First-principles data

ZnAu₂Ni (110) [P4mm], 8.1 Å thin film by HSE06 => work function 4.74 eV
CuV₅ (010) [Cmmm], 12.0 Å thin film by r²SCAN => work function 4.78 eV
Sc3Cu4Si2 [P-62m], (10-10) surface, 16.4 Å film by r²SCAN => work function 3.47 eV
IrSr₂N₂ (001) [I4/mmm], 18.6 Å thin film by HSEsol => work function 1.43 eV
AlNi₄Hf₂Mg (101̄0) [P3̄m1], 7.1 Å thin film by N12 => work function 3.62 eV
Sn₂Ni₄Sr, (101) surface slab, thickness ≈ 8 Å, Pt substituted for the outermost Ni by r²SCAN => work function 3.81 eV
PtRhW (110) [I4mm], 9.7 Å thin film by GGA-PBEsol => work function 4.97 eV
Mg3Zn2 [Immm], (100) surface, 8.8 Å film by MS0 => work function 4.01 eV
Ta11Nb [Cmmm], (010) surface, 20.9 Å film by rev-vdW-DF2 => work function 5.10 eV
Cu₂Ti₃O (001) [P4₁32], 6.6 Å thin film by r²SCAN => work function 3.86 eV
Ga₂AsSb (100) [P2₁], 11.4 Å thin film by HSE06 => work function 4.52 eV
Pt₄La₃Ge₂ (110) [C2/m], 8.0 Å thin film by BLYP => work function 2.68 eV